First-principles data

Task: estimate the r2SCAN+rVV10 result for IrPdTe$_6$ (R-3).
Answer: mean Bader effective charge Q$_B$ of Pd -0.20 e, mean Bader effective charge Q$_B$ of Ir -0.44 e and mean Bader effective charge Q$_B$ of Te 0.11 e

Q: What does r2SCAN give for monoclinic FeGe?
A: The mean Bader effective charge Q$_B$ of Fe is 0.19 e and the mean Bader effective charge Q$_B$ of Ge is -0.19 e.

Q: What does r2SCAN+rVV10 give for Nb$_2$Te$_3$ (C2/m)?
A: The mean Bader effective charge Q$_B$ of Nb is 1.04 e and the mean Bader effective charge Q$_B$ of Te is -0.69 e.

Task: estimate the r2SCAN result for V$_4$MgS$_8$ (F-43m).
Answer: mean Bader effective charge Q$_B$ of Mg 1.67 e, mean Bader effective charge Q$_B$ of V 1.57 e and mean Bader effective charge Q$_B$ of S -0.99 e

Task: estimate the r2SCAN result for In$_3$Zn$_2$Ba$_8$ (P2/m).
Answer: mean Bader effective charge Q$_B$ of Ba 0.90 e, mean Bader effective charge Q$_B$ of Zn -1.34 e and mean Bader effective charge Q$_B$ of In -1.50 e

Task: estimate the r2SCAN+U result for Rb$_2$MnSO$_4$F$_3$ (P2$_1$/c).
Answer: mean Bader effective charge Q$_B$ of Rb 0.92 e, mean Bader effective charge Q$_B$ of Mn 2.01 e, mean Bader effective charge Q$_B$ of S 4.06 e, mean Bader effective charge Q$_B$ of O -1.42 e and mean Bader effective charge Q$_B$ of F -0.75 e

Task: estimate the r2SCAN result for Ga(SO4)(OH) (No. 15).
Answer: mean Bader effective charge Q$_B$ of Ga 2.14 e, mean Bader effective charge Q$_B$ of H 0.63 e, mean Bader effective charge Q$_B$ of S 4.14 e and mean Bader effective charge Q$_B$ of O -1.38 e

Q: What does r2SCAN give for L12 SnNi$_3$?
A: The mean Bader effective charge Q$_B$ of Ni is -0.19 e and the mean Bader effective charge Q$_B$ of Sn is 0.58 e.

Q: What does r2SCAN give for Pd$_3$NiZrHf$_2$As$_4$ (Pm)?
A: The mean Bader effective charge Q$_B$ of Hf is 1.74 e, the mean Bader effective charge Q$_B$ of Zr is 1.64 e, the mean Bader effective charge Q$_B$ of Ni is -0.17 e, the mean Bader effective charge Q$_B$ of Pd is -0.48 e and the mean Bader effective charge Q$_B$ of As is -0.88 e.

Task: estimate the r2SCAN result for Ca3Gd4O9 (R3).
Answer: mean Bader effective charge Q$_B$ of Ca 1.57 e, mean Bader effective charge Q$_B$ of Gd 2.07 e and mean Bader effective charge Q$_B$ of O -1.44 e

Task: estimate the r2SCAN result for Zr$_2$CrSrN$_4$ (Cmcm).
Answer: mean Bader effective charge Q$_B$ of Sr 1.45 e, mean Bader effective charge Q$_B$ of Cr 1.37 e, mean Bader effective charge Q$_B$ of Zr 2.12 e and mean Bader effective charge Q$_B$ of N -1.77 e

Q: What does r2SCAN give for PdAg$_2$F$_5$ (C2/c)?
A: The mean Bader effective charge Q$_B$ of Ag is 0.82 e, the mean Bader effective charge Q$_B$ of Pd is 1.57 e and the mean Bader effective charge Q$_B$ of F is -0.64 e.

Q: What does r2SCAN give for CaCl3F12 (R3c)?
A: The mean Bader effective charge Q$_B$ of Ca is 1.71 e, the mean Bader effective charge Q$_B$ of Cl is 1.42 e and the mean Bader effective charge Q$_B$ of F is -0.50 e.

Task: estimate the r2SCAN+rVV10 result for MgTl$_3$Na$_3$Cl$_8$ (R-3m).
Answer: mean Bader effective charge Q$_B$ of Na 0.88 e, mean Bader effective charge Q$_B$ of Tl 0.73 e, mean Bader effective charge Q$_B$ of Mg 1.74 e and mean Bader effective charge Q$_B$ of Cl -0.82 e

Task: estimate the r2SCAN result for La2RuAgZn (P21/m).
Answer: mean Bader effective charge Q$_B$ of La 1.21 e, mean Bader effective charge Q$_B$ of Ru -1.29 e, mean Bader effective charge Q$_B$ of Ag -0.98 e and mean Bader effective charge Q$_B$ of Zn -0.15 e

Task: estimate the r2SCAN result for V4WMo5 (P4/mmm).
Answer: mean Bader effective charge Q$_B$ of V 0.66 e, mean Bader effective charge Q$_B$ of W -0.13 e and mean Bader effective charge Q$_B$ of Mo -0.50 e